Simulation summary

## fluorite CaF2, (311)-oriented surface, 6.5 Å thin film
SG4 results
theoretical minimum direct band gap: 6.324 eV
measured: bulk CaF2 (fluorite, Fm-3m): smallest direct gap = 11.7 eV (single crystal, Γ15-Γ1 interband transition, above exciton peak, reflection spectra)

## Tl2TeCl2Br4 (C2/m, no. 12), (001)-oriented surface, 12.1 Å thin film
HSE06 results
theoretical minimum direct band gap: 3.076 eV